Computed values

Task: estimate the r2SCAN+rVV10 result for HgCdSeTe (No. 25) ((001) in-plane biaxial strain of -3%).
Answer: strain energy 7.290 meV atom⁻¹ and mean in-plane stress (negative in compression) -1.236 GPa

Task: estimate the GFN1-xTB (tight binding) result for Mo3WS6Se2 (No. 156) ((0001) in-plane biaxial strain of +2%) (remark: doubtful: it relaxed to a cell whose proportions differ from the given one's by over 8%).
Answer: strain energy 8.083 meV atom⁻¹ and mean in-plane stress (negative in compression) 3.487 GPa